According to HSE06 hybrid DFT, the point defect Hf_Ti in Heusler TiPd2Al (1 in 8) has a substitution energy of -0.28 eV.